{"formula": "Hf2Ru3Ga2", "sg": "C2/m", "xc": "r²SCAN", "CIE L*": 75, "CIELAB a*": -1, "color parameter b*": 1, "C*_ab": 1}
{"formula": "PaNa₃F₈", "sg": "I4/mmm, No. 139", "xc": "r²SCAN", "bandgap (r2SCAN, SOC not included) [eV]": 4.94}
{"formula": "GaZnHf", "sg": "P-6m2, No. 187", "xc": "r²SCAN", "V_zz at the Hf nucleus [×10²¹ V/m²]": -25.7, "η of the EFG at Hf": 0.00, "magnitude of the Hf quadrupole coupling constant [MHz]": 2092, "position of the highest-frequency peak in the hafnium NQR spectrum [MHz]": 448, "V_zz at the Zn nucleus [×10²¹ V/m²]": 1.76, "η of the EFG at Zn": 0.00}
{"formula": "InZn₄Mg", "sg": "F-43m, No. 216", "xc": "r²SCAN", "Zn 3d partial density of states at the Fermi level per eV per Zn atom": 0.011, "In 5s partial density of states at the Fermi level per eV per In atom": 0.16, "In 5p partial density of states at the Fermi level per eV per In atom": 0.32}